Simulation summary

reaction HCl* + O* → OH* + Cl* on Ni/Si-terminated NiSi(010) (axes b < a < c) / rev-vdW-DF2 / TS Cl···H distance (bond cleavage): 1.42 Å / H-O bond length in the transition state (forming bond): 1.46 Å / transition-state imaginary-mode wavenumber with immobile slab atoms, sign dropped: 160 cm⁻¹ / net atomic Bader charges summed over the adsorbate in the transition state: -1.55 e / zero-point vibrational energy correction to the forward reaction barrier: 0.00 eV
the reaction HCl* + O* → OH* + Cl* on Si-terminated IrSi(011) (axes b < a < c) / rev-vdW-DF2 / TS Cl···H distance (bond cleavage): 1.30 Å / H-O bond length in the transition state (forming bond): 3.75 Å / transition-state imaginary-mode wavenumber with immobile slab atoms, sign dropped: 118 cm⁻¹ / net atomic Bader charges summed over the adsorbate in the transition state: -1.22 e / zero-point vibrational energy correction to the forward reaction barrier: 0.01 eV
dissociation of adsorbed HCl into adsorbed Cl and H on Al-terminated Al3Ti(110) / rev-vdW-DF2 / TS Cl···H distance (bond cleavage): 1.51 Å / transition-state imaginary-mode wavenumber with immobile slab atoms, sign dropped: 512 cm⁻¹ / net atomic Bader charges summed over the adsorbate in the transition state: -0.45 e / zero-point vibrational energy correction to the forward reaction barrier: -0.10 eV
reaction HCl* → Cl* + H* on Si-terminated tetragonal MoSi2(112) precovered with 3.2 CH per nm², surface cell area 1.24 nm² / rev-vdW-DF2 / TS Cl···H distance (bond cleavage): 1.42 Å / transition-state imaginary-mode wavenumber with immobile slab atoms, sign dropped: 54 cm⁻¹ / net atomic Bader charges summed over the adsorbate in the transition state: -0.18 e / zero-point vibrational energy correction to the forward reaction barrier: -0.04 eV
reaction HCl* + O* → OH* + Cl* on Si-terminated C49-TiSi2(021) (axes a < c < b) / rev-vdW-DF2 / TS Cl···H distance (bond cleavage): 1.42 Å / H-O bond length in the transition state (forming bond): 1.44 Å / transition-state imaginary-mode wavenumber with immobile slab atoms, sign dropped: 125 cm⁻¹ / net atomic Bader charges summed over the adsorbate in the transition state: -1.45 e / zero-point vibrational energy correction to the forward reaction barrier: -0.01 eV
dissociation of adsorbed HCl into adsorbed Cl and H on W(110) / rev-vdW-DF2 (remark: the saddle is mainly another motion than the bond's breaking) / TS Cl···H distance (bond cleavage): 1.32 Å / transition-state imaginary-mode wavenumber with immobile slab atoms, sign dropped: 234 cm⁻¹ / net atomic Bader charges summed over the adsorbate in the transition state: -0.03 e
surface step HCl* + O* → OH* + Cl* over Al/Co-terminated CoAl(110) / rev-vdW-DF2 / TS Cl···H distance (bond cleavage): 1.32 Å / H-O bond length in the transition state (forming bond): 2.16 Å / transition-state imaginary-mode wavenumber with immobile slab atoms, sign dropped: 81 cm⁻¹ / net atomic Bader charges summed over the adsorbate in the transition state: -1.49 e / zero-point vibrational energy correction to the forward reaction barrier: 0.02 eV